1. GeIrMnRu (F-43m), point defect Va_Ru[0], 32-site supercell: PBEsol mean outward displacement of first-shell atoms from the defect site -0.105 Å, maximum atomic displacement in the host lattice 0.127 Å
2. GaPdRuZr (I-4m2), point defect Va_Zr[0], 32-site supercell: r2SCAN mean outward displacement of first-shell atoms from the defect site -0.083 Å, maximum atomic displacement in the host lattice 0.129 Å
3. Ni9SbZn2 (P4/mmm), point defect Va_Sb[0], 48-site supercell: r2SCAN mean outward displacement of first-shell atoms from the defect site -0.086 Å, maximum atomic displacement in the host lattice 0.110 Å
4. CuPdSn2 (P-3m1), point defect Sn_Pd[0], 36-site supercell: r2SCAN mean outward displacement of first-shell atoms from the defect site 0.139 Å, maximum atomic displacement in the host lattice 0.195 Å
5. In3Mg2 (R-3m), point defect Va_In[0] (next to 6 In and 6 Mg), 35-site supercell: r2SCAN mean outward displacement of first-shell atoms from the defect site -0.053 Å, maximum atomic displacement in the host lattice 0.086 Å
6. S8Sn3Ti (P3m1), point defect S_Sn[0] (site 3 of 3), 48-site supercell: r2SCAN+D3(BJ) mean outward displacement of first-shell atoms from the defect site -0.085 Å
7. B2C2Y (P4/mbm), point defect Va_B[0], 40-site supercell: r2SCAN mean outward displacement of first-shell atoms from the defect site 0.095 Å, maximum atomic displacement in the host lattice 0.222 Å
8. S2Se2SnZr (Cc), point defect Va_Se[0] (next to 2 Sn and 1 Zr), 24-site supercell: r2SCAN mean outward displacement of first-shell atoms from the defect site 0.148 Å, maximum atomic displacement in the host lattice 0.394 Å
9. Mo6V (R-3m), neutral antisite vanadium on the molybdenum sublattice (next to 8 Mo), 28-site supercell: r2SCAN mean outward displacement of first-shell atoms from the defect site -0.011 Å, maximum atomic displacement in the host lattice 0.016 Å
10. C2SbSc3 (P6_3/mmc), point defect Sc_Sb[0], 36-site supercell: r2SCAN mean outward displacement of first-shell atoms from the defect site 0.035 Å, maximum atomic displacement in the host lattice 0.074 Å
11. Cs4CuKO2Se (P4/mmm), point defect Cs_K[0], 36-site supercell: r2SCAN mean outward displacement of first-shell atoms from the defect site 0.160 Å, maximum atomic displacement in the host lattice 0.160 Å
12. CaO6SrTi2 (I-42m), point defect Va_Ti[0], 40-site supercell: r2SCAN mean outward displacement of first-shell atoms from the defect site 0.087 Å, maximum atomic displacement in the host lattice 0.221 Å
13. Al3NbPt12 (P4/mmm), point defect Va_Al[0] (site 1 of 2), 32-site supercell: r2SCAN mean outward displacement of first-shell atoms from the defect site -0.018 Å, maximum atomic displacement in the host lattice 0.095 Å
14. GeS3Se5Sn3 (P3m1), point defect Va_Se[0] (site 3 of 5), 48-site supercell: r2SCAN+rVV10 mean outward displacement of first-shell atoms from the defect site -0.008 Å, maximum atomic displacement in the host lattice 0.628 Å
15. GaMgN3Sn (Cc), point defect Va_Sn[0], 36-site supercell: r2SCAN mean outward displacement of first-shell atoms from the defect site 0.240 Å, maximum atomic displacement in the host lattice 0.258 Å
16. N6Nb4TaZr (P3m1), point defect Va_Nb[0] (site 2 of 4), 48-site supercell: r2SCAN mean outward displacement of first-shell atoms from the defect site 0.045 Å, maximum atomic displacement in the host lattice 0.089 Å